Calculations on Pb4SSeTe2 (R3m) with MACE-MPA-0 (machine-learned potential) yield an elastic constant C11 of 36.66 GPa, an elastic constant C12 of 39.37 GPa, an elastic constant C13 of 4.81 GPa, an elastic constant C33 of 15.91 GPa and an elastic constant C44 of 6.01 GPa.